DFT-r2SCAN predicts that TlCu4S3 in P4/mmm has a magnetic moment of 0.00 μB per atom.
r2SCAN+rVV10 gives AgY$_{2}$Te in Cmcm, orthorhombic a magnetic moment of 0.00 μB per atom.
DFT-r2SCAN predicts that Sr3Ta4O12F2 in R-3m has a magnetic moment of 0.00 μB per atom.
DFT-r2SCAN predicts that Ir16Si15Sb in Cm has a magnetic moment of 0.00 μB per atom.
DFT-r2SCAN gives AlIn$_{3}$Sr$_{2}$ in P3m1, trigonal a magnetic moment of 0.00 μB per atom.
r2SCAN+rVV10 gives SrYPd2 in P21/m a magnetic moment of 0.00 μB per atom.
DFT-HSE06 gives Fe$_{8}$MnLi$_{16}$B$_{7}$O$_{32}$ in C2, monoclinic (remark: the magnetic order is undecided) a magnetic moment of 0.09 μB per atom.
DFT-HSE06 predicts that Ti$_{2}$Sr$_{5}$N$_{6}$ in C2/c, monoclinic has a magnetic moment of 0.00 μB per atom.
optB86b-vdW predicts that Rh$_{2}$La$_{4}$Br$_{3}$ in P$\bar{3}$m1, trigonal has a magnetic moment of 0.00 μB per atom.
DFT-r2SCAN predicts that NiGe (nickel monogermanide) in Pm$\bar{3}$m, cubic has a magnetic moment of 0.00 μB per atom.
DFT-r2SCAN predicts that SmMn2Si2 in I4/mmm (remark: 4f moments left out) has a magnetic moment of 0.00 μB per atom.
DFT-r2SCAN predicts that Al$_{5}$Ge in Cmmm, orthorhombic has a magnetic moment of 0.00 μB per atom.
DFT-r2SCAN gives BiHf$_{2}$ in C2/m, monoclinic a magnetic moment of 0.00 μB per atom.
DFT-HSE06 gives ScAsO4 in P2/c a magnetic moment of 0.00 μB per atom.
r2SCAN+rVV10 gives In$_{2}$NaPSe$_{2}$ in I$\bar{4}$m2, tetragonal a magnetic moment of 0.00 μB per atom.
DFT-r2SCAN predicts that SnAuCa$_{2}$ in P4/mmm, tetragonal has a magnetic moment of 0.00 μB per atom.
DFT-r2SCAN predicts that Al$_{4}$Cu$_{15}$Ge in P4/mmm, tetragonal has a magnetic moment of 0.00 μB per atom.
r2SCAN+U+rVV10 predicts that Ga$_{2}$Mn$_{2}$S$_{5}$ in P$\bar{3}$m1, trigonal has a magnetic moment of 0.00 μB per atom.
r2SCAN+rVV10 gives Sc$_{8}$C$_{5}$ in R$\bar{3}$m, rhombohedral (remark: the magnetic order is undecided) a magnetic moment of 0.15 μB per atom.
DFT-r2SCAN gives PtCa$_{16}$Si$_{7}$O$_{32}$ in P1, triclinic a magnetic moment of 0.00 μB per atom.
DFT-PBEsol predicts that MnYSi in P4/nmm, tetragonal (remark: the magnetic order is undecided) has a magnetic moment of 0.61 μB per atom.
r2SCAN+rVV10 predicts that TcLi$_{2}$F$_{6}$ in P$\bar{3}$1m, trigonal has a magnetic moment of 0.00 μB per atom.
DFT-PBEsol predicts that WZr$_{15}$Ca$_{16}$O$_{48}$ in P$\bar{1}$, triclinic (remark: the magnetic order is undecided) has a magnetic moment of 0.03 μB per atom.
DFT-HSE06 gives Hf$_{2}$Ba$_{3}$O$_{7}$ in I4/mmm, tetragonal a magnetic moment of 0.00 μB per atom.